Computed values

## (11-20)-oriented Sr2Ag2PBi surface (P3m1), d_slab = 6.9 Å
DFT-HSE06 results
computed band gap: 1.51 eV

## Fe6AlGaSi4 (P6/mmm)
DFT-PBEsol results
computed band gap: 0.00 eV